Simulation summary

compound, space group, system, functional, mean binding energy of the Li [eV], mean voltage for removing all the Li [V], "swelling with the Li, against the emptied crystal [%]", calculated band gap with all the Li removed [eV], mean voltage of taking out all its Li [V]
orthorhombic CoLiO4P, Pnma, element: Li, r²SCANh, 4.31, 4.31, 5.4, 2.38, 4.31